First-principles data

At the r²SCAN level, a Zn atom (bonded to 4 O; 3.68 Å from the defect) at an O vacancy (charge +2; the missing O was bonded to 2 In and 1 Zn; nearest metals In at 2.4 Å, In at 2.4 Å, Zn at 2.7 Å, Zn at 3.0 Å and Zn at 3.4 Å) in amorphous oxide of In and Zn in the atomic ratio 1:3 (remark: such values missed their lab check; a learned potential made the glass) shows a quadrupole coupling C_Q of ⁶⁷Zn of -15.7 MHz and a field-gradient asymmetry η of 0.40.

According to r²SCAN+rVV10, the band of the in-plane vibration of H bonded to three Ru (the lower in wavenumber of 2 such; one mode per cell) at the reacting site after the step RuCp2 → C10H9Ru* + H* (RuCp2 dissociates at a C-H bond of a ring) on Ru(0001), with a quarter layer of O in hcp hollows (2×2) (1.0 nm² cell) (remark: such values missed their lab check in r2SCAN+rVV10; the product may have lower forms) has a harmonic wavenumber of 698 cm-1 and a harmonic wavenumber with D in place of H of 493 cm-1.

According to PBEsol ΔSCF on r²SCAN+rVV10 geometries, a surface Rh atom (bonded to 9 Rh, and to O of the adsorbate; level with the adsorbate-free surface's top heavy atom; one of 3 alike) beside the adsorbed product of the step Cu(acac)2 → Cu(acac)* + acac* on adsorbate-free Rh (111) facet (1.01 nm⁻² coverage) (remark: its lab check passed, but had no case like this; the product may have lower forms) has a core-level Rh 3d5/2 binding energy (from the Fermi level, calibrated to one measured line) of 307.04 eV and a core-level Rh 3d5/2 binding-energy shift (relative to the substrate's own line) of -0.18 eV.

At the LAK on r²SCAN geometries level, an In atom (bonded to 6 O at 2.11 to 2.38 Å) in amorphous oxide of In and Zn in the atomic ratio 5:1 (undefected host, quenched structure no. 5) (remark: such values missed their lab check, which had only other elements; a learned potential made the glass) shows a quadrupole coupling C_Q of ¹¹⁵In of 159 MHz.

According to HSE, Zn-on-Al substitutional defect near the amorphous Al2O3/amorphous InGaZn4O7 heterointerface (5-coordinated site (all O) in amorphous Al2O3, 5.1 Å away from interface 2) (remark: one site in one model) has a net spin moment (charge state +1) of 0.00 μB, a length of the Zn atom's shortest bond, to O (charge state +1) of 1.876 Å and an intrinsic atomic orbital (IAO) charge of the Zn atom (charge state +1) of 1.57 e.

According to r²SCAN+rVV10, the band of the antisymmetric Ga-N stretch of NH bonded to three Ga (mixed with the Ga-O stretch of OH bonded to Ga; 11 modes per cell) on GaN(10-10) surface with each top-layer Ga capped by one OH and each top-layer N by one H (cell covering 1.0 square nanometres) has a mean length of the stretching bonds of 1.946 Å and a Cartesian force constant between the bond's two atoms (along the bond) of 8.9 eV/Å².

According to r²SCAN, the W_i defect in m-hafnium oxide (net spin moment: 1 μB for charge -3, 0 μB for charge -4) (remark: one charge is never the lowest (negative U); one charge would lose its carrier to a band; the host also self-traps holes; such values missed their lab check) has an emission width at 0 K (hole capture at charge -4) of 0.38 eV.

At the HSE level, substitutional P on the Si site with added H near the SiO2/4H-SiC{0001} interface (4H-SiC(0001) Si-face/SiO2, interface no. 1, 0.8 Å on the semiconductor side) (remark: one site in one model; this method missed its lab check) shows an isotropic C-13 hyperfine coupling of the atom with the most spin (charge state +1) of 84.3 MHz.